CdBe₅S₃Te₃ (No. 156)
functional: PET-OMAD-S (machine-learned potential)
arithmetic mean of the Voigt and Reuss shear moduli: 32.21 GPa
E_Hill: 82.89 GPa
elastic constant C11: 101.3 GPa
elastic constant C12: 36.93 GPa
elastic constant C13: 42.29 GPa
elastic constant C33: 147.2 GPa

InS, two-dimensional (2D) nanosheet
functional: MACE-MPA-0 (machine-learned potential)
remark: without LO-TO splitting
maximum zone-center phonon frequency (no LO-TO splitting): 283 1/cm

LaScO3 (P3m1), at 6 GPa
functional: DFT (PBEsol)
volumetric change: -4.271 %

ordered MnP₀.₅As₀.₅ (No. 26), (001) in-plane biaxial strain of +1.5%, no out-of-plane cell relaxation
functional: DFT (PBE)
average DOS within approximately ±0.2 eV of the Fermi level: 0.521 states/eV per atom
spin polarisation near the Fermi level: -46.95 %
maximum spin magnetic moment on a single atom: 1.779 μB
average in-plane stress (σxx + σyy)/2 (tensile > 0): 4.656 GPa

ordered W₀.₅Mo₀.₅O₃ (No. 25), +2.4% biaxial strain parallel to (001)
functional: DFT (PBE)
remark: doubtful
energy relative to the unstrained structure: 20.86 meV/atom

Ti₅Ge₃ (No. 193), -2% biaxial strain parallel to (0001)
functional: DFT (PBEsol)
ε⊥ (normal to the (0001) plane): 0.891 %

ordered Sc₀.₇₅In₀.₂₅N (No. 221)
functional: r2SCAN meta-GGA
Poisson's ratio from the Hill-averaged bulk and shear moduli: 0.216
polycrystalline longitudinal elastic wave velocity vl: 8.601 km/s
transverse acoustic velocity vT in polycrystalline form: 5.175 km/s
ΘD (elastic): 748.3 K

Al₂B₄N₃P₃ (No. 38)
functional: HSEsol
theoretical VBM–CBM gap: 1.3 eV

spinel CdAl₂O₄ (No. 227), uniaxially strained by +1.6% along [001], zero transverse strain
functional: DFT-LDA
energy relative to the unstrained structure: 1.980 meV/atom
applied uniaxial stress (σ > 0 for tension): 3.828 GPa

CsTlBr₂ (No. 164)
functional: DFT (PBE)
unit-cell edge length a: 4.892 Å
unit-cell edge length c: 8.551 Å
density ρ: 4.658 g/cm^3
mean nearest-neighbor separation: 3.491 Å

Si₃CSn₂ (No. 156), +1.5% biaxial strain parallel to (0001)
functional: rev-vdW-DF2
atomic volume: 22 A^3/atom

Ga4PAsSb2 (Cm), -1.6% biaxial strain in the (001) plane
functional: optB88-vdW
energy relative to the unstrained structure: 4.510 meV/atom
average in-plane stress (σxx + σyy)/2 (tensile > 0): -1.743 GPa